First-principles data

compound; space group; functional; volume [Å³/atom]
BaPbTiSnO6; P4/nmm; PBEsol; 13.2